Calculated properties

| Compound | Symmetry | Case | lab value | Method | Remark | Result |
|---|---|---|---|---|---|---|
| MoW2H3 | Cmcm, #63 | - | - | DFT-HSE06 | - | cell volume per atom 8.7 Å³/atom |
| NbPd2 | Immm | - | - | SCAN | - | DOS near E_F (about ±0.2 eV) 0.592 states/eV per atom; mean Fermi speed 5.720 10⁵ m/s |
| Nb2CuC | P63/mmc | - | - | DFT-r2SCAN | - | DOS near E_F (about ±0.2 eV) 0.643 states/eV per atom |
| γ-indium(II) selenide | R3m, #160 | under 3 GPa | InSe (γ (3R), R3m) at ambient pressure: highest zone-centre phonon 225 cm⁻¹ (single crystal, A1 nonpolar mode, Raman scattering) | PET-OMat-S+D3(BJ) (machine-learned potential) | without LO-TO splitting | highest phonon wavenumber at q = 0 (without LO–TO splitting) 235 cm⁻¹ |
| Ca2Cu3Si | R-3m, #166 | - | - | DFT-PBEsol | - | heat of formation -0.24 eV/atom |
| W2CrS4Se2 | P3m1, #156 | - | - | optB88-vdW | doubtful: it includes the strain energy of another functional's geometry | heat of formation -0.80 eV/atom |
| Ti3Pt3Pb2Si | P3m1, #156 | - | - | PET-OMat-S (machine-learned potential) | - | cell volume per atom 19.8 Å³/atom |
| Mo6PtAg | Pm-3, #200 | - | - | r2SCAN+rVV10 | - | calculated E_g 0.00 eV |